With r2SCAN+rVV10, we obtain for Mn2Zn4Ba2As2Te5 (I-4m2) (temperature: 800, phases: crystal) a DFT-MD volume of the crystalline solid at 800 K of 28.46 Å^3/atom.